F_O in amorphous In-Ga-Zn-O (In:Ga:Zn = 1:3:2), at an O site originally bonded to Ga at 1.87 Å, In at 2.07 Å, In at 2.07 Å, Fermi level at the conduction band minimum, against ½F2 and ½O2 / DD-PBE0 (remark: a learned potential made the glass; not checked against measurements; one site in one model) / formation energy of the defect in the +1 charge state -0.07 eV
underdense amorphous InGaZnO$_4$ of density 5.53 g/cm³, Ga atom (bonded to 4 O; 3.08 Å from the defect) at interstitial H (charge -1; as H on metal; nearest metals Zn at 1.6 Å, Zn at 2.0 Å, Zn at 2.6 Å, Ga at 3.1 Å and Ga at 3.2 Å) / LAK on r2SCAN geometries (remark: such values missed their lab check; a learned potential made the glass; usually not the lowest form at this charge) / quadrupole interaction constant C_Q of the ⁷¹Ga nucleus -18.9 MHz
gas-phase dissociative electron attachment e⁻ + ZrCl3(NHMe) → ZrCl3⁻ + NHMe / PBE0-D3(BJ)//ωB97X-D3(BJ) (remark: not checked against measurements; a ground state's spin is unsure) / 0 K thermochemical threshold energy 2.65 eV
the reaction WOCl4* + SiI3* → WOCl3* + SiClI3* on Si-terminated tetragonal WSi2(112) / harmonic transition-state theory on optB88-vdW//rev-vdW-DF2 (remark: the same calculation in rev-vdW-DF2 missed its lab check on barriers; close to its periodic image, so may depend on the cell's size; the barrier may be far too high, as the path may not begin at the reactant's lowest pose; only an estimate, as no saddle converged; further bonds break past the saddle) / log10 of the forward reaction rate per site in s⁻¹ at unit coverages and 200 °C 2.8 / log10 of the forward reaction rate per site in s⁻¹ at unit coverages and 300 °C 4.6 / log10 of the forward reaction rate per site in s⁻¹ at unit coverages and 400 °C 5.9
a single Mo adatom at a close-packed step of Ta(110) / RPBE (remark: the same calculation in r2SCAN+rVV10 missed its lab check on barriers) / upper-terrace diffusion barrier (hopping) 0.556 eV / diffusion barrier for hopping along the lower step edge 0.517 eV / interlayer hopping barrier E$_a$, upper step edge → lower terrace 1.980 eV / additional step-edge barrier for hopping down, taken as descent saddle energy minus terrace saddle energy 1.269 eV / downhill exchange barrier at the step, from the upper edge 0.408 eV / ESB for descent by exchange (descent transition state relative to terrace transition state) -0.304 eV
atomic oxygen on the bare ZrN(100) surface, coverage 0.73 per nm² / vdW-DF2 (remark: the same calculation in r2SCAN+rVV10 missed its lab check; a bond of the surface opens) / ΔE$_{ads}$ (negative means binding) -6.74 eV / adsorption energy relative to ½ O$_2$ -4.04 eV
a Se vacancy with added N near the interface of amorphous HfO2 on monolayer WSe2, 1.6 Å into the monolayer WSe2 from interface 1 / HSE06+D3(BJ) (remark: one site in one model; shallow levels aren't counted) / stable defect charge at E$_F$ = E$_V$ of 1L-WSe$_2$ 0.00 e / energetically favored charge state for a Fermi energy at the bottom of the conduction band of single-layer WSe$_2$ -1 e
gas-phase reaction Sn(iPr)(NMe2)3 + H2O → Sn(NMe2)3(OH) + C3H8 / ωB97M-V//PBE0-D3(BJ) (remark: not checked against measurements) / reaction enthalpy change, ΔH$_{rxn}$ (298 K) -44.8 kJ/mol / Gibbs free energy of reaction at 298 K and 1 bar -55 kJ/mol / Gibbs free energy of reaction at 500 K and 1 bar -63 kJ/mol / Gibbs free energy of reaction at 700 K and 1 bar -72 kJ/mol